Task: estimate the r²SCAN result for a (110)-oriented HgAg2GeSe3S surface (Cm).
Answer: γ_surf 0.3 J m⁻²

Q: What does r²SCAN+rVV10 give for a (011)-oriented NbIBr2Cl surface (Immm)?
A: The γ_surf is 0.1 J m⁻².

Q: What does r²SCAN give for a (100)-oriented AlNi4Y2Si3 surface (P-4m2) (spin-unpolarized)?
A: The γ_surf is 1.8 J m⁻².

Task: estimate the r²SCAN result for a (311)-oriented In3S4 surface (Fd-3m).
Answer: γ_surf 0.2 J m⁻²

Q: What does r²SCAN+U give for a (11-3)-oriented MnLaSrSbO6 surface (Pc)?
A: The γ_surf is 1.2 J m⁻².

Q: What does r²SCAN give for a (02-21)-oriented N-phase NbNaO3 surface?
A: The γ_surf is 1.1 J m⁻².

Q: What does r²SCAN give for a (11-2)-oriented Ti5La4Si4O22 surface (C2/m)?
A: The γ_surf is 1.3 J m⁻².

Q: What does r²SCAN give for a (10-14)-oriented PrGeO surface (R-3m)?
A: The γ_surf is 0.8 J m⁻².

Task: estimate the r²SCAN result for a (010)-oriented Nb2Ca2O7 surface (Cmcm) (remark: perhaps lowered by a distortion).
Answer: γ_surf 0.8 J m⁻²

Task: estimate the r²SCAN result for a (010)-oriented IrNiZr surface (Imma) (spin-unpolarized).
Answer: γ_surf 2.3 J m⁻²

Q: What does r²SCAN give for the (113) surface of TiMo7 (P4/mmm)?
A: The γ_surf is 3.2 J m⁻².

Task: estimate the r²SCAN+rVV10 result for a (211)-oriented Bi2SnPr4 surface (I-42d).
Answer: γ_surf 1.0 J m⁻²